HSE06 run on m-HfO2, Mg_Hf-W_Hf complex, charge -2, spin 1, about C1 symmetry, nucleus: Hf with 7 O at 2.06 to 2.25 Å, 3.41 Å from the atom with the most spin (remark: hardly checked against measurements for such a metal; the isotropic part lacks core polarization) finished: A_iso(¹⁷⁷Hf) = 7.93 MHz, ¹⁷⁷Hf anisotropic hyperfine parameter b (A∥ = a + 2b) = -0.24 MHz